First-principles data

1. Fe3PtPd2Ni2 in Cm, neutral Ni vacancy, 32-atom cell: r2SCAN DOS near E$_{F}$ (about ±0.4 eV) 0.673 states/eV per atom, spin polarisation near the Fermi level -59.98 %, cell spin magnetic moment 45.98 μB, maximum atom-resolved spin moment 3.271 μB
2. SnTe$_{4}$Y$_{5}$ in I4/m: vdW-DF3-opt2 DOS near E$_{F}$ (about ±0.4 eV) 0.486 states/eV per atom
3. HfN$_{6}$Zr$_{5}$ in P-62m: v2-sregTM DOS near E$_{F}$ (about ±0.4 eV) 0.589 states/eV per atom
4. N$_{2}$Sc$_{3}$ in R-3m: PBEsol DOS near E$_{F}$ (about ±0.4 eV) 0.576 states/eV per atom